DFT results

According to r2SCAN meta-GGA, SnAs2Se4 (space group I-4m2) has a theoretical density of 5.681 g/cc, an avg. NN distance r_NN of 2.687 angstrom, a lattice constant a of 5.567 angstrom, a lattice constant c of 11.03 angstrom and a ⟨d⟩ from the As site to its 6 NNs of 2.747 angstrom.